Compound & System & Functional & Remark & Zinc-67 quadrupolar coupling C_Q [MHz] & Electric field gradient asymmetry parameter \\
\hline
low-density non-crystalline InGaZnO$_{4}$ (mass density 5.53 g/cm³) & Zn atom (bonded to 3 O; 2.33 Å from the defect) at interstitial H (charge -1; as a hydroxyl; nearest metals Zn at 2.3 Å, In at 2.5 Å, In at 2.6 Å, In at 3.0 Å and Ga at 3.5 Å) & r²SCAN & such values missed their lab check; a learned potential made the glass; metals trap two of the electrons, and in HSE06 such forms are almost never as stable as charge +1; includes a lasting rearrangement of the glass & 47.2 & 0.80 \\